Simulation summary

Compound & System & Theory & Result \\
\hline
gaseous TeH(NEtMe)⁻ & doublet, in loosely held pieces, anion of: (ethylmethylamido)hydridotellurium & ωB97X-D3(BJ) & stockholder (Hirshfeld) charge on Te -0.76 e; Te Hirshfeld spin population 0.02 \\
gaseous TeMeBr⁺ & doublet, cation of: bromo(methyl)tellurium & ωB97X-D3(BJ) & stockholder (Hirshfeld) charge on Te 0.69 e; Hirshfeld (stockholder) charge of the coordinated methyl group 0.16 e; stockholder (Hirshfeld) charge on Br 0.14 e; Te Hirshfeld spin population 0.79; spin population on the CH₃ ligand from Hirshfeld analysis 0.05; Br Hirshfeld spin population 0.16 \\
gaseous TeMeCl⁺ & doublet, cation of: chloro(methyl)tellurium & ωB97X-D3(BJ) & stockholder (Hirshfeld) charge on Te 0.76 e; Hirshfeld (stockholder) charge of the coordinated methyl group 0.17 e; stockholder (Hirshfeld) charge on Cl 0.07 e; Te Hirshfeld spin population 0.81; spin population on the CH₃ ligand from Hirshfeld analysis 0.05; Cl Hirshfeld spin population 0.14 \\
gaseous Te(OMe) & name: methoxotellurium & ωB97X-D3(BJ) & stockholder (Hirshfeld) charge on Te 0.13 e; net Hirshfeld charge on the methoxide ligand -0.13 e; Te Hirshfeld spin population 0.86; Hirshfeld ρ$_{spin}$(OCH₃) 0.14 \\